First-principles data

According to LDA+SOC, KGeI3 in #160 has an electron band mass of 0.26 m_0.
According to DFT (PBEsol), InAlO3 in #155 has a ρ_calc of 5.951 g/cc, a mean nearest-neighbour distance of 1.973 Å, an a of 5.192 Å, a lattice parameter c of 13.61 Å and an avg. distance from In to its 6 NNs of 2.181 Å.
At the DFT-LDA level, a neutral As-on-Al antisite defect (site 2 of 5) in Al5PAs4 in #160 (40-atom supercell, elemental reference states) (remark: doubtful: it includes the strain energy of another functional's geometry) shows a formation energy E_f of 2.3 eV.
At the r2SCAN+rVV10 level, a two-dimensional crystal of GeSb2Se2Te2 in #160 (1 ML) (remark: doubtful) shows an ionisation energy of 5.9 eV.